Computed values

When the Nᵢ defect in fcc iridium (Fm-3m) (ground-state configuration along the migration path) is calculated with r²SCAN (remark: the same calculation in PBEsol missed its lab check), the isotropic elastic dipole (positive for lattice expansion) is 24.8 eV.

We ran ωB97M-V//ωB97X-D3(BJ) on the gas-phase dissociative electron attachment e⁻ + Mo(NtBu)H → MoH + NtBu⁻ (remark: not checked against measurements) and found that its thermochemical threshold at 0 K is 3.70 eV.